Computed values

Mg2ZnS3 (#164), (11-20) facet, 7.3 Å film by PBE+D3 => ionisation energy 5.33 eV
ZnWO4 (zinc tungstate) (#13), (001) facet, 12.3 Å film by HSE06@PBE => ionisation energy 8.96 eV
GaAlNP (#156), (11-20) facet, 3.5 Å film by DFT-HSE06 => ionisation energy 6.20 eV
ZrPtS2Se2 (Pm), sheet, 2 layers by HSE06@PBE (remark: doubtful) => ionisation energy 6.25 eV
GaAlAsSb (#8), (010) facet, 8.4 Å film by DFT-PBE => ionisation energy 4.93 eV
Pb4SnSeTe4 (Imm2), (100) surface, 9.1 Å film by DFT-PBE => ionisation energy 4.51 eV
AlGaN2 (#156), (11-20) facet, 4.7 Å film by DFT-PBE => ionisation energy 5.46 eV
Si2N2O (disilicon dinitride oxide) (#36), (010) facet, 8.2 Å film by DFT (LDA) => ionisation energy 6.78 eV